the abstraction SiH₂Cl₂(g) + CH₃(g) → SiHCl₂(g) + CH₄(g) was studied in transition-state theory with Eckart tunneling on PW6B95-D3(BJ)//ωB97X-D3(BJ), where its log10 k_HPL at 100 °C (k in cm³/molecule/s) equals -14.4, its log10 k_HPL at 200 °C (k in cm³/molecule/s) equals -14.0, its log10 k_HPL at 300 °C (k in cm³/molecule/s) equals -13.7 and its log10 k_HPL at 400 °C (k in cm³/molecule/s) equals -13.4. a freestanding Hf₀.₅Zr₀.₅O₂ membrane with (010) faces and 8 cation layers, derived from the polar oIII polymorph (Pca2_1) (polar axis c, Hf and Zr in alternate planes, in-plane lattice relaxed, with areas as cut, bare) was studied in HSE06 on r²SCAN+rVV10 geometries (remark: not checked against measurements; the k-mesh can miss a band edge), where its mean IE of the two faces equals 8.15 eV, its E_ea averaged over the two sides equals 2.92 eV and its theoretical band gap (counting any surface states) equals 5.24 eV. A silicon–fluorine defect pair (Si_Zr–F_O) in monoclinic ZrO₂ (#14) (charge +1, on the O site with 3 Zr at 2.05 to 2.16 Å, atom: O with 1 Si at 1.78 Å and 3 Zr at 2.23 to 2.78 Å, 1.8 Å from the defect) was studied in r²SCAN ΔSCF (remark: such values missed their lab check), where its oxygen 1s core-electron binding energy minus its value at the same site in the defect-free lattice equals 0.28 eV, its O 1s core-level shift with respect to the site-averaged pristine bulk value equals 0.51 eV, its initial-state contribution to the O 1s core-level shift relative to the same site in the perfect crystal equals 0.14 eV and its final-state contribution to the O 1s core-level shift relative to the same site in the perfect crystal equals 0.14 eV. Within DFT (r2SCAN), a free-standing 0.8 nm diameter [110] nanowire of RhAl (Pm-3m) (16 atoms per repeat, as Al8Rh8) (remark: not checked against measurements) is found to have an E − E_bulk per atom at 0 K of 1.075 eV atom⁻¹ and a surface excess energy based on nominal area at 0 K of 2.61 J/m^2. Within hybrid DFT (HSE06), a Si dangling bond (backed by three C) with added F near the interface of Al2O3 on 4H-SiC(0001) (0.9 Å into the 4H-SiC from interface 1, the Si face, (0001), of 4H-SiC against Al2O3) (remark: one site in one model; the site was built around H, so may be tight; a lower structure may be missing; includes a wider rearrangement of the stack; not checked against measurements) is found to have a binding energy (positive if bound) relative to interstitial F 4.8 Å into the 4H-SiC (Fermi level at mid-gap of 4H-SiC) of 6.55 eV and a binding energy (positive if bound) relative to interstitial F 4.8 Å into the 4H-SiC (Fermi level at the CBM of 4H-SiC) of 4.47 eV. Bis(ethylcyclopentadienyl)ruthenium adsorbed on a full inhibitor layer of 1,2,4-triazole (bound by triazole + NH2* → C2H2N3* + NH3; 3.4 per nm²), less one molecule per cell, on a-Si₃N₄ surface bearing 4.3 NH₂ groups and 4.3 NH groups per nm² (1.16 nm² supercell, gas pressure 10 Pa) was studied in transition-state theory on HSE06-D3(BJ)//r²SCAN+rVV10 (remark: not checked against measurements; one patch of a glass that a learned potential made; the slab has a lower form; with estimated vibrations), where its log10 of the equilibrium fractional coverage of the molecular (non-dissociated) precursor state at 250 °C, ignoring its reactions equals -4.3. Within B3LYP-D4/C-PCM, the aqueous cleavage of the Si-O bond of Si(OH)2-O in the ring Si(OH)2O(Si(OH)2O)3 (a cluster model of SiO2) by HF2⁻ (plus 3 explicit H2O, etchant conc. 1 M, proceeding associatively) (remark: this method missed its lab check) is found to have a Gibbs free energy at 25 °C of the upper point relative to the lower point (points taken from the ωB97M-V barrier) of 62.5 kJ mol⁻¹. Within ωB97X-D3(BJ), gaseous SnH2Br⁺ (singlet, cation of: bromodihydridotin) is found to have a harmonic vibrational frequency of mode 1 of 6 (ascending order) of 326 cm-1, a harmonic vibrational frequency of mode 2 of 6 (ascending order) of 440 cm-1, a harmonic vibrational frequency of mode 3 of 6 (ascending order) of 561 cm-1, a harmonic vibrational frequency of mode 4 of 6 (ascending order) of 661 cm-1, a harmonic vibrational frequency of mode 5 of 6 (ascending order) of 2061 cm-1 and a harmonic vibrational frequency of mode 6 of 6 (ascending order) of 2096 cm-1. The threading screw (c-type) dislocation in GaN (P63mc) (Burgers vector [0001], line along [0001], lowest core structure found, dipole array with cores 18 Å apart) was studied in DFT (r2SCAN) (remark: not checked against measurements), where its E_c at r_0 = b equals 2.683 eV/Å, its dislocation line energy (core + elastic) equals 3.593 eV/Å, its Kb²/4π equals 1.311 eV/Å and its ΔV/L of the dislocation equals -0.7 Å³/Å. A fluorine–vacancy defect pair (Fᵢ–V_Si) in Si (spin state with total moment 0 μB for defect charge +1 and 1 μB for defect charge 0) was studied in DFT (r2SCAN) (remark: such values missed their lab check), where its relaxation energy in charge state +1, from the equilibrium geometry of charge state 0 equals 0.16 eV, its Huang–Rhys factor in charge state +1, starting from the geometry of charge state 0 equals 13, its energy of the effective phonon mode at charge +1, 1D configuration coordinate for the +1/0 transition equals 12 meV, its relaxation energy in charge state 0, from the equilibrium geometry of charge state +1 equals 0.05 eV, its Huang–Rhys factor in charge state 0, starting from the geometry of charge state +1 equals 5.0 and its energy of the effective phonon mode at charge 0, 1D configuration coordinate for the +1/0 transition equals 10 meV. The reaction OH* + MeSO3H → O3SMe* + H2O (surface group's replacement) on amorphous SiO₂ surface bearing 4.1 OH groups per nm² (surface supercell of 1.45 nm²) was studied in transition-state theory on r²SCAN+rVV10 (remark: not checked against measurements; one patch of a glass that a learned potential made), where its log10 of the rate constant in s⁻¹ from the adsorbed state at 400 °C equals 4.9. the Si vacancy on the Si-terminated C40-TaSi₂(101̄1) surface (topmost atoms moved to the most favorable positions found, as-cut periodicity retained) was studied in PBEsol + transition-state theory with r²SCAN vibrations (remark: the same calculation in r2SCAN missed its lab check on pure metals' adatoms; its lowest form is 2 × Si vacancy plus Si adatom; a lower path may exist), where its log10[D_d (cm²/s)] across [010] at T = 300 °C equals -13.7, its log10 of the surface diffusion coefficient for mass transport times layer thickness, δD_s in cm³/s, at 100 °C across [010] for the stoichiometric crystal equals -34.9, its log10 of the surface diffusion coefficient for mass transport times layer thickness, δD_s in cm³/s, at 300 °C across [010] for the stoichiometric crystal equals -26.1 and its log10 of the surface diffusion coefficient for mass transport times layer thickness, δD_s in cm³/s, at 400 °C across [010] for the stoichiometric crystal equals -23.7.